DFT results

W/TiN/W via interface, bcc (110) on both sides, with ≈5 Å of melt-quenched TiN, the lowest in energy of 3 small samples, listed from the bottom up, close-packed rows parallel by DFT (r2SCAN) (remark: a learned potential made the glass; the film has reacted with the leads) -> Bader charge of interlayer N, averaged over atoms -1.67 e, Bader charge of interlayer Ti, averaged over atoms 1.57 e